Simulation summary

free-standing HfO2 slab (parent phase: monoclinic P21/c, orientation: (001), cation layers: 7), bare
functional: r2SCAN+rVV10
remark: not checked against measurements
tensile (+) or compressive (−) surface stress along the cell's 5.09 Å axis: 3.15 N/m
surface stress σs perpendicular to the 5.09 Å cell vector (negative if compressive): 4.36 N/m
absolute shear surface stress along the 5.09 Å lattice vector: 0.02 N/m